GGA-PBEsol run on layered perovskite Na2La2Ti3O10, at 8 gigapascals finished: change in volume = -5.285 %
PBE+D3(BJ) run on 2H-WSe2 in P63/mmc, at 3 GPa finished: change in volume = -4.660 %
GGA-PBEsol run on trigonal SrZn2Sb2 in P-3m1, at 2 gigapascals finished: change in volume = -3.787 %
GGA-PBEsol run on La3FeAl2O9 in P4/mmm, at 8 GPa finished: change in volume = -3.557 %
GGA-PBE run on AuInSSe in R3m, at 2 GPa finished: change in volume = -2.532 %
GGA-PBEsol run on tetragonal LaYPt4Ga4 in P4mm, at 4 gigapascals finished: change in volume = -2.678 %
r²SCAN run on trigonal CdSiNSb in P3m1, at 1.5 gigapascals finished: change in volume = -1.998 %
GGA-PBE run on Sr2SnPbO6 in P4/mmm, at 2 GPa finished: change in volume = -1.570 %
GGA-PBEsol run on tetragonal Ba3Hf3Al2 in P-4m2, at 6 gigapascals finished: change in volume = -11.67 %
r²SCAN run on trigonal ZrTaWN3 in P3m1, at 10 gigapascals finished: change in volume = -2.866 %
GGA-PBEsol run on Al8NAs4Sb3 in P3m1, at 0.5 GPa finished: change in volume = -0.741 %
GGA-PBE run on tetragonal Sr3Ti2ZrO9 in P4/mmm, at 8 gigapascals finished: change in volume = -4.401 %
rev-vdW-DF2 run on WTiS2Se2 in P3m1, at 6 GPa finished: change in volume = -9.520 %
GGA-PBE run on tetragonal IrCoNiSi6 in I4mm, at 12 gigapascals finished: change in volume = -6.260 %
GGA-PBEsol run on TiMoAlC in P-3m1, at 2 GPa finished: change in volume = -1.149 %
DFT-LDA run on hexagonal MgIn2GeO6 in P-6m2, at 8 gigapascals finished: change in volume = -4.151 %